GGA-PBE run on vacancy-ordered double perovskite potassium hexachlorotitanate(IV) (space group Fm3̄m) finished: wavenumber of the lowest-lying optical phonon at the Brillouin zone centre (negative if imaginary) = -32.72 cm⁻¹, average ε∞ = 3.203, n∞ (orientational average) = 1.790, optical birefringence (extraordinary minus ordinary) = 0.000
r²SCAN run on cubic boron monophosphide, under uniaxial strain of +1.5% in the [111] direction finished: wavenumber of the lowest-lying optical phonon at the Brillouin zone centre (negative if imaginary) = 794.9 cm⁻¹
PET-OMat-S (machine-learned potential) run on trigonal InGaP₂ (space group P3m1) finished: wavenumber of the lowest-lying optical phonon at the Brillouin zone centre (negative if imaginary) = 59.94 cm⁻¹
GGA-PBEsol run on hexagonal tungsten silicide, +2% (112̄0) biaxial strain, out-of-plane dimension fixed finished: wavenumber of the lowest-lying optical phonon at the Brillouin zone centre (negative if imaginary) = 141.9 cm⁻¹